First-principles data

1. α-cristobalite SiO2(101) with 4.9 single silanols per nm², band of the bend of OH bonded to Si (mixed with the Si-O stretch of OH bonded to Si; motion of the slab's own bonds; the higher in wavenumber of 2 such; 4 modes per cell), 1.6 nm² cell: r2SCAN+rVV10 share of the named motion in the band 63 %
2. hydroxylated α-Al2O3(0001), with 15.3 bridging OH per nm², band of the skeletal bend at C bonded to O and Ru (mixed with the skeletal bend at Ru bonded to six C and O; the 2nd highest in wavenumber of 3 such; 2 modes per cell) at the reacting site after the step Ru(dmbd)(CO)3 → Ru(dmbd)(CO)2* + CO (dmbd = 2,3-dimethylbutadiene), 1.4 nm² cell: r2SCAN+rVV10 (remark: the product may have lower forms; less sure, as it couples to atoms that were held) share of the named motion in the band 26 %
3. hydroxyl-terminated monoclinic HfO$_{2}$(-111) with 2.3 terminal and 2.3 bridged OH per nm², band of the antisymmetric Hf-O stretch of O bonded to three Hf and Ru (one mode per cell) at the reacting site after the step O-H* + Ru(EtCp)(dmpd) → O-Ru(EtCp)* + Hdmpd (dmpd = 2,4-dimethylpentadienyl), in-plane cell area of 1.3 nm²: r2SCAN+rVV10 (remark: the product may have lower forms; less sure, as it couples to atoms that were held) share of the named motion in the band 63 %
4. OH-terminated amorphous InGaZnO$_{4}$ (6.9 OH nm⁻²), band of the bend of OH bonded to two Zn (the lower in wavenumber of 2 such; one mode per cell) at the reacting site after the step O-AlCl2* + H2O → O-AlCl(OH)* + HCl (earlier: AlCl3 monomer binds at O-H and loses Cl as HCl), in-plane cell area of 1.2 nm²: r2SCAN+rVV10 (remark: one small patch, and a learned potential made the glass; noisy force constants; the product may have lower forms) share of the named motion in the band 50 %
5. β-Si$_{3}$N$_{4}$(0001) with 6.0 NH$_{2}$/nm² and 6.0 NH/nm², band of the rock of NH2 bonded to Si (the lower in wavenumber of 2 such; one mode per cell) at the reacting site after the step N-H* + HfI4 → N-HfI3* + HI, in-plane cell area of 1.5 nm²: r2SCAN+rVV10 (remark: the product may have lower forms) share of the named motion in the band 66 %
6. adsorbate-free W(110), band of the wag of CH2 bonded to C and S (mixed with the rock of CH3 bonded to C; one mode per cell) at the reacting site after the step EtSH → SEt* + H* (EtSH dissociates at a bond to H), in-plane cell area of 1.1 nm²: r2SCAN+rVV10 (remark: the product may have lower forms) share of the named motion in the band 74 %
7. ruthenium(0001) carrying a quarter monolayer of oxygen in hcp hollows, (2×2), band of the skeletal bend at N bonded to two C, Ru and Ti (mixed with the Ti-N stretch of N bonded to two C, Ru and Ti; the higher in wavenumber of 2 such; one mode per cell) at the reacting site after the step Ti(NMe2)4 → Ti(NMe2)3* + NMe2*, in-plane cell area of 1.0 nm²: r2SCAN+rVV10 (remark: the product may have lower forms) share of the named motion in the band 30 %
8. Mo(110), with half a layer of O in threefold hollows (2×1), band of the antisymmetric deformation of CH3 bonded to Si (mixed with the antisymmetric deformation of CH3 bonded to N; umbrella of CH3 bonded to N; 7 modes per cell) at the reacting site after the step SiMe3(NMe2) → SiMe3* + NMe2*, 1.1 nm² cell: r2SCAN+rVV10 (remark: the product may have lower forms) share of the named motion in the band 79 %
9. Ir(111), with a quarter layer of O in fcc hollows (2×2), band of the skeletal bend at CH bonded to two C and Ru (mixed with the antisymmetric Ru-C stretch of CH bonded to two C and Ru; skeletal bend at C bonded to two C, Ir and Ru; the lower in wavenumber of 2 such; 4 modes per cell) at the reacting site after the step RuCp2 → C10H9Ru* + H* (RuCp2 dissociates at a C-H bond of a ring), in-plane cell area of 1.0 nm²: r2SCAN+rVV10 (remark: the product may have lower forms) share of the named motion in the band 55 %
10. bare Rh(111), band of the skeletal bend at Ni bonded to three C and three Rh (mixed with the skeletal bend at C bonded to Ni and O; Rh-C stretch of C bonded to Ni, O and Rh; one mode per cell) at the reacting site after the step Ni(CO)4 → Ni(CO)3* + CO*, 1.0 nm² cell: r2SCAN+rVV10 (remark: the product may have lower forms) share of the named motion in the band 35 %